Calculated properties

[DFT-r2SCAN] S₂SeTi₂ (P1̄, no. 2): heat of formation = -1.53 eV/atom
[r²SCAN+rVV10] Br₂ClI (P2₁/m, no. 11): heat of formation = -0.11 eV/atom
[DFT-r2SCAN] neodymium titanium oxide (Nd₂Ti₃O₉) (C2/m, no. 12): heat of formation = -3.53 eV/atom
[r²SCAN+rVV10] Br₂Ge₄InSe (P3̄m1, no. 164): heat of formation = -0.37 eV/atom
[DFT-r2SCAN] As₃Bi₂K₃O₁₂ (C2/c, no. 15): heat of formation = -1.67 eV/atom
[DFT-r2SCAN] potassium selenide (K₂Se₃) (Cmc2₁, no. 36): heat of formation = -0.95 eV/atom
[DFT-r2SCAN] TeS2 (P-3m1): heat of formation = 0.11 eV/atom
[DFT-r2SCAN] WPdP8 (P-31c): heat of formation = -0.26 eV/atom
[DFT-r2SCAN] PdPtCuGa intermetallic (P4/nmm, no. 129): heat of formation = -0.51 eV/atom
[DFT-r2SCAN] scandium copper germanide (ScCu₂Ge₂) (I4/mmm, no. 139): heat of formation = -0.40 eV/atom
[DFT-r2SCAN] Li2Cd3SiAs4 (I-42m): heat of formation = -0.35 eV/atom
[r²SCAN+rVV10] LiAcCl4 (I41/a): heat of formation = -2.65 eV/atom
[DFT-r2SCAN] Sc₂RuPt intermetallic (Fm3̄m, no. 225): heat of formation = -1.04 eV/atom
[DFT-r2SCAN] KLiNa₂O₈S₂ (C2/c, no. 15): heat of formation = -1.99 eV/atom
[DFT-r2SCAN] cesium barium tin selenide (Cs₂Ba₂SnSe) (R3̄m, no. 166): heat of formation = -0.98 eV/atom
[DFT-r2SCAN] LaCu2 (P6/mmm): heat of formation = -0.20 eV/atom
[r²SCAN+rVV10] Cl₄FInZr (C2/m, no. 12): heat of formation = -2.14 eV/atom
[DFT-r2SCAN] LiAu intermetallic (I4₁/amd, no. 141): heat of formation = -0.53 eV/atom
[DFT-PBEsol] thallium barium lanthanum fluoride (TlBaLaF₆) (I4mm, no. 107): heat of formation = -3.47 eV/atom
[r²SCAN+rVV10] AgI₃O₈ (I4̄, no. 82): heat of formation = -0.32 eV/atom
[r²SCAN+rVV10] cesium copper indium sulfide (CsCuIn₂S₄) (P4̄m2, no. 115): heat of formation = -0.90 eV/atom
[DFT-r2SCAN] zinc nickel tungsten oxide (ZnNi₂WO₆) (R3, no. 146): heat of formation = -1.69 eV/atom
[DFT-PBEsol] CaCu₃Ga₂ intermetallic (Cmmm, no. 65): heat of formation = -0.29 eV/atom
[r²SCAN+rVV10] thallium iodide (TlI₃) (R3̄m, no. 166): heat of formation = -0.27 eV/atom